Within RPBE on r2SCAN geometries, Fe on Al's site in AuAl2 (space group Fm-3m) (rich limits set by the pure elements or spontaneous vacancies, ignoring other compounds) (remark: not checked against measurements) is found to have a Fe impurity formation energy in the Au-rich limit, referenced to bulk Fe of 0.85 eV and a Fe impurity formation energy in the Al-rich limit, referenced to bulk Fe of 1.48 eV. Within HSE06, the Zn_Ga–v_Ga center in Ga1 N1 (spin magnetic moments of 0 and 1 μB in charge states 0 and -1, respectively, metastable in charge state -1) (remark: the same atoms are lower as another defect) is found to have a mass-weighted displacement ΔQ between charge states 0 and -1 of 2.17 amu^½ Å and a largest single-atom relaxation between charge states 0 and -1 of 0.12 angstrom. Within r2SCAN on r2SCAN+rVV10 geometries, a Ru atom (in a molecule with no bond to the surface; bonded to 7 C) of intact adsorbed tricarbonyl(2,3-dimethylbutadiene)ruthenium on OH-terminated amorphous Al2O3 (7.2 OH nm⁻²) (coverage 0.90 × 10¹⁴ cm⁻²) (remark: one small patch, and a learned potential made the glass; the surface is metastable, as it has a lower form) is found to have a Q_Bader of Ru (ground state) of 0.73 e, a net Bader charge of the core-ionized ruthenium atom, core-hole charge included of 0.36 e and an adsorbate Bader electron gain in the core-hole state (overstates charge transfer) of 0.07. The P_i defect in c-BAs (q = +1) was studied in PBEsol (remark: from a small supercell, whose images affect the defect strongly), where its on-site spring constant k_min of phosphorus in the most compliant direction equals 10.5 eV/Å², its on-site IFC of P (intermediate axis) equals 18.2 eV/Å² and its largest eigenvalue of the on-site force-constant matrix of P equals 26.3 eV/Å². An O atom (bonded to 1 In and 3 Zn at 1.98 to 2.18 Å) in amorphous In-Ga-Zn oxide (In:Ga:Zn = 1:3:6) (defect-free, quenched sample 8) was studied in r2SCAN (remark: such values missed their lab check; a learned potential made the glass), where its ¹⁷O quadrupolar coupling constant C_Q equals 4.89 MHz and its quadrupolar asymmetry equals 0.43. The Cl_i defect in Si (charge 0, spin 1/2, about C2 symmetry, nucleus: Si with 4 Si at 2.33 to 2.36 Å, 5.51 Å from the atom with the most spin, mean of 4 alike) was studied in HSE06 (remark: the cell is far too small for this state; sensitive to the k-mesh), where its site spin magnetisation (Voronoi-cell integration) equals 0.006 electrons and its PAW-sphere s spin population of the atom equals 0.002 electrons. antipolar Pbca-HfO2 with 6.25% of the host cations replaced by titanium (in-plane lattice fixed to the polar phase's (001) plane at +2% biaxial strain, most stable orientation of this phase, one Hf30Ti2O64 special quasirandom structure) was studied in LDA (remark: not checked against measurements), where its ΔE relative to the polar Pca2_1 film equals -24.1 meV per formula unit. An N atom (bonded to H and 2 C, and to Mo of the surface) of intact adsorbed HNEt2 on Mo(110) (clean surface) (coverage 0.89 × 10¹⁴ cm⁻²) was studied in PBEsol ΔSCF on r2SCAN+rVV10 geometries (remark: not checked against measurements), where its core-level N 1s binding-energy shift (relative to N bonded to H and 2 C in gaseous HNEt2, after adding the adsorbate-free surface's work function) equals 0.07 eV. Migration of the Os interstitial in C1 Nb1 (space group Fm-3m, no. 225) was studied in r2SCAN, where its net atomic charge of Os from Bader analysis, lowest-energy state equals 0.11 e, its magnetic moment of Os in the lowest-energy state equals 0 μ_B, its defect relaxation volume in the ground state equals 25.6 Å^3, its d_min(Os-C) in the lowest-energy configuration equals 1.97 angstrom and its d_min(Os-Nb) in the lowest-energy configuration equals 2.23 angstrom. an unsupported (010) nanosheet comprising 6 cationic layers of orthorhombic Pca21-ZrO2 (c-axis polarization, (2×1) surface cell, unpassivated, 1 Ge on Zr sites in a 54 Å² cell, dopants in the second cation layer) was studied in PBEsol on r2SCAN+rVV10 geometries (remark: not checked against measurements), where its solution energy (rutile GeO2 consumed, monoclinic ZrO2 formed) equals -0.077 eV per Ge and its change in vacuum-level offset upon doping (face nearer the dopants minus far face) equals -0.26 eV. Within r2SCAN with half a core hole, an O atom (neighbours Ga at 1.90 Å (which has 4 O), Zn at 1.95 Å (4 O), In at 2.18 Å (5 O), In at 2.36 Å (6 O); 2.63 Å from the defect) at an O vacancy (charge 0; the missing O was bonded to 1 In, 1 Ga and 2 Zn; nearest metals Ga at 1.5 Å, Zn at 1.5 Å, In at 2.2 Å, Zn at 2.5 Å and Zn at 3.6 Å) in amorphous InGaZnO4 (cooled at 3 K/ps) (1 eV broadening, energy scale calibrated to ZnO's measured peak) (remark: not checked against measurements; a learned potential made the glass) is found to have a cross section at the 1st of 2 maxima in the O K-edge NEXAFS spectrum of 1.48 Mb and a cross section at the 2nd of 2 maxima in the O K-edge NEXAFS of 0.49 Mb. C on Al's site in wurtzite AlN (space group P63mc) (net spin 0 μB at charge +1 and 1 μB at charge 0) was studied in DD-r2SCAN + one-dimensional multiphonon theory with HSE06 coupling (remark: one vibration describes it poorly; the carrier changes its orbital on the way; from an extrapolated curve; near or past the s-wave limit, so it only shows fast capture; such values missed their lab check badly, and real capture can be far faster), where its electron capture cross section by direct multiphonon emission at room temperature for the defect in charge state +1 equals 1.7e-12 cm².